Simulation summary

According to optB88-vdW, PNO2Br6 in C2/m, no. 12 has a ΔHf of -0.47 eV atom⁻¹.
According to MACE-MPA-0 (machine-learned potential), Au2CuV in I-4m2, no. 119 (remark: not the ground state) has a ΔHf of 0.07 eV atom⁻¹.